DFT results

With DFT-r2SCAN, we obtain for Zn2PdBa (space group R-3m) ((0001) biaxial strain, ε = +3.6%) a strain perpendicular to the (0001) plane of -2.078 %.
With DFT-PBEsol, we obtain for CeAu2Al (space group Fm-3m) (on the lattice of CeAu2In) an average distance from each atom to its closest neighbor of 3.031 Å and a mean distance d_avg of the 8 nearest atoms from the Al site of 3.031 Å.
Calculations on CuIn2Pd5 (space group I4/mmm) with WC yield an average volume per atom of 15.5 Å3/atom.
Calculations on ordered Hg0.2Cd0.8S0.2Te0.8 (space group R3m) ((0001) biaxial strain, ε = -0.8%) with r2SCANh yield a calculated lowest direct band-gap energy E_dir of 0.747 eV.
Calculations on CdKCsS2 (space group P3m1) with DFT-PBEsol (remark: without LO-TO splitting) yield a highest phonon wavenumber at q = 0 (without LO–TO splitting) of 284 cm^-1.
With DFT-PBEsol, we obtain for Ti4CO (space group P2/m) a calculated energy gap of 0.00 eV.
With DFT-PBEsol, we obtain for Bi3YO4Se2 (space group Amm2) ((001) biaxial strain, ε = -1%) (remark: without LO-TO splitting) a highest phonon wavenumber at q = 0 (without LO–TO splitting) of 530 cm^-1.
Calculations on GaZr4Hf (space group P4/mmm) with optB88-vdW (remark: doubtful: it includes the strain energy of another functional's geometry) yield a heat of formation of -0.15 eV atom⁻¹.